Computed values

With rSCAN, we obtain for In2Ga3AlAs6 in C2 (remark: doubtful: it includes the strain energy of another functional's geometry) a heat of formation of -0.45 eV per atom. Calculations on α-Ga2O3(0001) surface in R-3c (9.0 Å film) with PBE+D3 (remark: doubtful: it includes the strain energy of another functional's geometry) yield a specific surface energy of 1.35 J/m2. Calculations on O substituting for N (O_N) (site 1 of 2) in Hf4CN3 in R-3m (1 in 12) with DFT (r2SCAN) yield a lattice parameter along the a axis of 3.214 Å, a lattice constant c of 31.51 Å, an average of the 6 shortest interatomic distances from the doping site of 2.353 Å and a ΔV/V (per-atom volumes) of 0.157 %. Calculations on LiGaSeS in Cm with DFT (r2SCAN) (remark: doubtful: it includes the strain energy of another functional's geometry) yield a heat of formation of -1.00 eV per atom.